DFT results

| compound | case | method | remark | electric field in the film perpendicular to the interfaces (positive in the polarisation direction) [MV/cm] |
|---|---|---|---|---|
| zero-bias junction of FE Hf0.5Zr0.5O2(001) (Pca2_1) with Ti-terminated TiN(111) on both sides | 8 cation planes thick, ordered alloy, rock-salt TiN strained to fit the film, abrupt single-domain model, polarization counted from cubic fluorite, with V in place of all the outermost cations and 1/2 O added for each outermost cation at its top interface, polarized toward the top interface | r²SCAN+rVV10 | not checked against measurements; sensitive to spin | 4.9 |